{"formula": "VMnCo3Al", "sg": "#156", "case": "transition: Curie", "xc": "PBE linear response, mean field", "T_C^MFA (linear response) [K]": 1128}